First-principles data

crystal & symmetry & system & functional & remark & result \\
\hline
orthorhombic TaNb$_{3}$C$_{2}$N$_{2}$ & No. 25 & (2,2) superlattice & PBE & - & DOS near E$_{F}$ (about ±0.4 eV) 0.400 states/eV per atom \\
tetragonal NiPtFe$_{2}$ & No. 123 & (3,3) superlattice & PBE & doubtful & DOS near E$_{F}$ (about ±0.4 eV) 0.841 states/eV per atom; spin polarization near the Fermi level -51.56 % \\